Simulation summary

crystal, space group, case, method, remark, ΔE_sub [eV]
Mo2Ga2C, P63/mmc, "Li substituting for Ga, 1 in 16", DFT-PBEsol, -, 1.03
VRh₂Ga, P4/mmm, "Au_Rh, 1 in 16", MS-B86bl, doubtful: it includes the strain energy of another functional's geometry, 0.87